Calculated properties

Ni4Pd11In (I4/mmm) | r²SCAN | magnetization M: 0.39 Bohr magnetons per atom
fluorite CdF2 (Fm-3m) | HSE06 | calculated bandgap: 5.21 eV [experiment: band gap = 8.0 eV (cubic fluorite)]
beta-B₂O₃, compare: structure | RPBE against the same structure relaxed again | ΔE (RPBE) relative to the lower-lying structure in the trial report: 85 meV per atom
GeSb2Po2Te2 (R-3m) | r2SCAN+rVV10 | mean atomic volume: 31.8 Å³/atom
Pd₂V (021) (C2/c, No. 15) | r²SCAN | WF: 4.47 eV
B₆Co₂F₃NO₁₂ (R-3, No. 148) | r2SCAN+U+rVV10 | volumetric mass density: 3.36 g/cm^3 | energy relative to competing phases: 13 meV per atom
As₃IO₉Sr₂ (P-3, No. 147) | r2SCAN+rVV10 | volumetric mass density: 4.71 g/cm^3 | energy relative to competing phases: 13 meV per atom | atomisation energy per atom: 4.66 eV per atom
Ge₆Rh₇Y₄ (I4/mmm, No. 139) | r²SCAN | magnetization M: 0.00 Bohr magnetons per atom
OV (Pmmn, No. 59) | HSE06 | magnetization M: 0.00 Bohr magnetons per atom
Re2TcO6 (P-31m) | r²SCAN | calculated bandgap: 0.18 eV
ErNi₂O₅Sc (P-1, No. 2) | HSE06 | heat of formation: -2.71 eV per atom
Ba₂O₅V₂ (P4/mmm, No. 123) | r²SCAN | magnetization M: 0.00 Bohr magnetons per atom
K4Fe3AlO8 (Cc) | r2SCAN+U | magnetization M: 0.00 Bohr magnetons per atom
FeMnO₆SrY (R3, No. 146) | r2SCAN+U | spin-spiral energy gain over the lowest collinear state: 0.0 meV per magnetic atom | spin-spiral twist rate q: 0 ° per nm | spin-spiral turn angle between the closest neighbors that turn, measured from collinear alignment: 0.00 degrees
In₃Lu₂P₅ (P3m1, No. 156) | r2SCAN+rVV10 | heat of formation: -0.89 eV per atom
CaRu₂Se₅ (Cmc2₁, No. 36) | r²SCAN | volumetric mass density: 6.55 g/cm^3 | energy relative to competing phases: 52 meV per atom | atomisation energy per atom: 4.34 eV per atom
Cs₄InLiSn₃ (P-1, No. 2) | HSE06 | calculated min. direct gap: 1.08 eV | calculated SOC-corrected band gap: 1.07 eV
IrMg₂O₄ (Imma, No. 74) | r²SCAN | calculated min. direct gap: 0.50 eV
Sb₂Sr (P2₁/m, No. 11) | r2SCANh | mean atomic volume: 32.6 Å³/atom
AlAsO₄Sn (P1, No. 1) | r2SCAN+rVV10 | calculated min. direct gap: 1.37 eV
AsInMn (P4/nmm, No. 129) | r²SCAN | calculated bandgap: 0.00 eV
BCo₂ (I4/mcm, No. 140) | r²SCAN | volumetric mass density: 8.28 g/cm^3 | energy relative to competing phases: 9 meV per atom | atomisation energy per atom: 5.40 eV per atom | density of states at the Fermi level: 0.41 per eV per atom [experiment: density = 8100 kg/m³]
CoMgO₃Pd (C2/m, No. 12) | r2SCAN+U | mean atomic volume: 11.1 Å³/atom
Sr2Ni15Cu2 (R-3m) | r²SCAN | heat of formation: 0.03 eV per atom
Ag3Sn5Bi2 (I-43m) | r2SCAN+rVV10 | magnetization M: 0.00 Bohr magnetons per atom
O₅SnV₂ (Cmcm, No. 63) | r2SCAN+U | volumetric mass density: 5.10 g/cm^3 | energy relative to competing phases: 40 meV per atom
Cu₅Si₃ (P2₁/m, No. 11) | r²SCAN | heat of formation: -0.01 eV per atom
CoHf₂LaN₄ (P-3m1, No. 164) | r²SCAN | heat of formation: -1.34 eV per atom
Fe₃NaO₅ (Pnnm, No. 58) | r2SCAN+U | modulus of rigidity (G): 64 GPa | tensile modulus: 164 GPa
MgFe2O4 (I-43d) | r²SCAN | calculated bandgap: 1.52 eV
La2GeTe4 (Pbam) | r2SCAN+rVV10 | magnetization M: 0.00 Bohr magnetons per atom
Mn2NF (C2/m) | r²SCAN | heat of formation: -1.30 eV per atom